Ti2Si2O7(110) surface (C2/m), against: water / band alignment (HSE06, as a correction to r²SCAN) / HER driving force of conduction-band electrons at pH 7 from HSE06: 1.39 eV / E(O₂/H₂O) − E_V (HSE06, pH 7): 0.57 eV / limiting driving force for water splitting at pH 7 (HSE06): 0.57 eV
SiAsN3 (P21) / r²SCAN / enthalpy of formation: -0.23 eV/atom
LaBi3Te6 (P21/m) / HSE06 / theoretical band gap: 1.12 eV
Li3Zn2Sn4 (P63/mmc) / r²SCAN / enthalpy of formation: -0.28 eV/atom
Ti5Al2C2N (R-3m) / Meep, on r²SCAN / dense L/S contrast of the mask: 93.4 % / mask ΔBF between two pitches: 7.8 nm
ZnInGeAs3 (Cm) / r²SCAN+rVV10 (remark: only rough, in a semimetal) / median-to-maximum ratio of the plasma frequencies along the three principal axes: 0.62
Rh3Pb2S2 (R-3m) / r²SCAN+rVV10 / magnetization M: 0.00 μB per atom
ScWN3 (R3c) / HSE06 / theoretical E_g^dir: 2.50 eV
Gd2Ni2O5 (P4/mmm) / HSE06, on the structure from r²SCAN / electronic contribution to the relative permittivity at the HSE06 level: 5.93
Mn2Fe3Al4 (I4/mmm) / r²SCAN / modulus of rigidity: 74 GPa / Young's modulus: 185 GPa
LuMn6Sn6(10-11) surface (P6/mmm) / r²SCAN / surface energy γ: 0.94 J m-2
NaP5 (Pnma) / r²SCAN / magnetization M: 0.00 μB per atom